Simulation summary

formula & space group & theory & remark & result \\
\hline
Fe7Ni3 & #12 & r²SCAN & - & computed band gap 0.0 eV \\
FePt2Cu & P4/mmm & r²SCAN & - & formation energy -0.3 eV per atom \\
V3MoO6 & Pna21 & r2SCAN+U & not an altermagnet & spin polarisation of a current along its best direction 0.00 %; largest altermagnetic splitting 0.00 eV; mean altermagnetic splitting 0.000 eV \\
AgBi5Nb4O18 & #8 & HSE & - & computed least direct gap 3.68 eV \\
LuMnSi & #62 & r²SCAN & - & bulk modulus 92 GPa \\
(105) ThCr2Si2-type LaCo2Si2 surface & #139 & r²SCAN & - & surface energy 1.5 J/m² \\
half-Heusler ZrPdPb & F-43m & r2SCANh & - & computed band gap 0.8 eV \\
Sc4SbTe4 & #12 & derived from VASP (r2SCAN) and from the RPA on formation and cohesion (on r2SCAN's orbitals) & - & excess of the RPA's formation energy over the functional's 0.047 eV per atom \\